Computed values

When V₃C₂H (R-3m, No. 166) is calculated with DFT-PBEsol, the bulk modulus K is 265 GPa. We ran DFT-r2SCAN on Hf₃Ti₂B₈Sb (P-6m2, No. 187) and found that its bulk modulus K is 218 GPa.